{"formula": "As1 C1 Nb1 Ti1", "sg": "P63mc, hexagonal", "xc": "GAM", "density of states within about 0.4 eV of the Fermi energy [states/eV per atom]": 0.332}
{"formula": "Al1 Au2 Zn2", "sg": "P2/c, monoclinic", "case": "Al_Zn⁰ defect (12-fold site), periodic cell with 30 atoms", "xc": "r²SCAN", "density of states within about 0.4 eV of the Fermi energy [states/eV per atom]": 0.262}
{"formula": "As1 N2 Sb1 Ti4", "sg": "P-6m2, hexagonal", "case": "Ge_As defect, 1 of 4 replaced", "xc": "LDA", "density of states within about 0.4 eV of the Fermi energy [states/eV per atom]": 0.548}
{"formula": "Ag1 Hf2 Zn2", "sg": "P4/mbm, tetragonal", "case": "N_i⁰ defect, periodic cell with 30 atoms", "xc": "LDA", "density of states within about 0.4 eV of the Fermi energy [states/eV per atom]": 0.575}
{"formula": "Nb2Mn3Ge", "sg": "R-3m", "case": "Ta substituting for Nb, 12.5% Ta", "xc": "GGA-PBEsol", "density of states within about 0.4 eV of the Fermi energy [states/eV per atom]": 1.046, "spin polarisation in the vicinity of the Fermi level [%]": 43.44, "cell spin magnetic moment [μB]": 11.16, "largest on-site spin moment [μB]": 1.073}
{"formula": "CrB-type NbB", "sg": "Cmcm, orthorhombic", "case": "Ga_B defect, 1 of 14 replaced", "xc": "SOGGA11", "density of states within about 0.4 eV of the Fermi energy [states/eV per atom]": 0.256}
{"formula": "L12 TaIr3", "sg": "Pm-3m", "case": "Fe substituting for Ir, 1 in 24", "xc": "vdW-DF-cx", "density of states within about 0.4 eV of the Fermi energy [states/eV per atom]": 0.489}
{"formula": "Fe3 O4", "sg": "Cmcm, orthorhombic", "case": "C_O defect (site 2 of 3), 1 of 24 replaced", "xc": "GGA-PBEsol", "density of states within about 0.4 eV of the Fermi energy [states/eV per atom]": 0.575, "spin polarisation in the vicinity of the Fermi level [%]": -5.24, "cell spin magnetic moment [μB]": 5.758, "largest on-site spin moment [μB]": 3.540}
{"formula": "B2 Nb1", "sg": "P-3m1, trigonal", "case": "Se_B defect, 1 of 36 replaced", "xc": "GGA-PBEsol", "density of states within about 0.4 eV of the Fermi energy [states/eV per atom]": 0.391}
{"formula": "In1 Pt6 Sc1", "sg": "P4/mmm, tetragonal", "case": "Cd_In defect, 1 of 4 replaced", "xc": "HSE", "density of states within about 0.4 eV of the Fermi energy [states/eV per atom]": 0.502}
{"formula": "2H-TaS2", "sg": "P63/mmc, hexagonal", "case": "Hf_Ta defect, dopant: Hf, 12.5%", "xc": "LDA", "remark": "doubtful: the cells may differ in a second way, such as a distortion that only some of them made, so their differences needn't come from the stated change", "density of states within about 0.4 eV of the Fermi energy [states/eV per atom]": 0.592}
{"formula": "A15 Nb3Pt", "sg": "Pm-3n, cubic", "case": "Rh_Pt defect, 1 of 8 replaced", "xc": "r2SCAN+SOC", "density of states within about 0.4 eV of the Fermi energy [states/eV per atom]": 1.027}